Simulation summary

When Ba2Sr3Al9 [R-3m, no. 166] is calculated with r²SCAN, the bare plasma frequency ω_pl is 2.93 eV, the rms electron group velocity at E_F is 4.05 ×10⁵ m/s, the ρ_0λ product is 25.2 ×10⁻¹⁶ Ω m², the smallest principal plasma frequency is 1.58 eV, the maximum plasma frequency is 3.40 eV and the resistivity–mean free path product along the best axis is 19.2 ×10⁻¹⁶ Ω m².
We ran r²SCAN on La3Ge5 [Cmcm, no. 63] and found that its bare plasma frequency ω_pl is 2.79 eV, its rms electron group velocity at E_F is 3.28 ×10⁵ m/s, its ρ_0λ product is 22.5 ×10⁻¹⁶ Ω m², its smallest principal plasma frequency is 2.45 eV, its maximum plasma frequency is 3.13 eV and its resistivity–mean free path product along the best axis is 18.2 ×10⁻¹⁶ Ω m².
We ran r²SCAN on TiNiIrZn [I-4m2, no. 119] and found that its bare plasma frequency ω_pl is 4.64 eV, its rms electron group velocity at E_F is 5.70 ×10⁵ m/s, its ρ_0λ product is 13.3 ×10⁻¹⁶ Ω m², its smallest principal plasma frequency is 2.20 eV, its maximum plasma frequency is 7.41 eV and its resistivity–mean free path product along the best axis is 5.35 ×10⁻¹⁶ Ω m².
We ran r²SCAN on Pd5AuAl [P4/mmm, no. 123] and found that its bare plasma frequency ω_pl is 5.47 eV, its rms electron group velocity at E_F is 6.44 ×10⁵ m/s, its ρ_0λ product is 12.1 ×10⁻¹⁶ Ω m², its smallest principal plasma frequency is 4.80 eV, its maximum plasma frequency is 5.77 eV and its resistivity–mean free path product along the best axis is 11.0 ×10⁻¹⁶ Ω m².
When TmRh4Ge2 [Pnma, no. 62] is calculated with r²SCAN, the bare plasma frequency ω_pl is 2.04 eV, the rms electron group velocity at E_F is 2.57 ×10⁵ m/s, the ρ_0λ product is 32.5 ×10⁻¹⁶ Ω m², the smallest principal plasma frequency is 1.50 eV, the maximum plasma frequency is 2.75 eV and the resistivity–mean free path product along the best axis is 18.4 ×10⁻¹⁶ Ω m².
We ran r²SCAN on V5WMo2 [Pbam, no. 55] and found that its bare plasma frequency ω_pl is 4.06 eV, its rms electron group velocity at E_F is 3.41 ×10⁵ m/s, its ρ_0λ product is 11.1 ×10⁻¹⁶ Ω m², its smallest principal plasma frequency is 3.79 eV, its maximum plasma frequency is 4.47 eV and its resistivity–mean free path product along the best axis is 9.70 ×10⁻¹⁶ Ω m².
When Zr2RuIr3Si4 [P-4m2] is calculated with r²SCAN, the bare plasma frequency ω_pl is 3.93 eV, the rms electron group velocity at E_F is 4.89 ×10⁵ m/s, the ρ_0λ product is 16.1 ×10⁻¹⁶ Ω m², the smallest principal plasma frequency is 2.48 eV, the maximum plasma frequency is 4.48 eV and the resistivity–mean free path product along the best axis is 12.3 ×10⁻¹⁶ Ω m².
When LaPd4In6 [I-42m, no. 121] is calculated with r²SCAN, the bare plasma frequency ω_pl is 2.93 eV, the rms electron group velocity at E_F is 4.67 ×10⁵ m/s, the ρ_0λ product is 29.1 ×10⁻¹⁶ Ω m², the smallest principal plasma frequency is 2.53 eV, the maximum plasma frequency is 3.11 eV and the resistivity–mean free path product along the best axis is 26.2 ×10⁻¹⁶ Ω m².